First-principles data

Formula; Space group; Case; Functional; Remark; Result
exchange reaction Si(OCH3)4(g) + AlH3(g) → SiH(OCH3)3(g) + AlH2(CH3O)(g); -; -; r2SCAN-D4//ωB97X-D3(BJ); not checked against measurements; ΔHr(T = 298 K) -18.0 kJ/mol
Cu; Fm-3m; O-S pair (interstitial O and S on Cu's site), 108-site supercell; PBEsol on rescaled r2SCAN geometries; "not checked against measurements; only an order of magnitude, with no vibrational entropy"; "base-10 logarithm of the mass-action constant for pair formation at 100 °C (dilute solution, concentrations per host atom) 3.7; base-10 logarithm of the mass-action constant for pair formation at 400 °C (dilute solution, concentrations per host atom) 2.6"
coherent, periodic (111) multilayer of perovskite-phase SrTiO3 and CaTiO3; -; 1 and 1 cation planes in turn, stress-free, space group Pmn21; r2SCAN+rVV10; not checked against measurements; "O-projected weight of the valence band edge 0.96; Ti-projected weight of the conduction band edge 0.95"
β-trisilicon tetranitride; -; H_i-C_N complex, charge -1, spin 1/2, on the N site with 3 Si at a mean 1.74 Å, about Cs symmetry, nucleus: N with 3 Si at 1.71 to 1.74 Å, 1.74 Å from the atom with the most spin, mean of 2 alike, the lower in isotropic coupling's size of 2 such; r2SCAN on HSE06 geometries; this charge is never the stable one; "¹⁴N quadrupole coupling constant e²qQ/h -2.32 MHz; spin density integrated over the atom's Voronoi cell 0.041 electrons"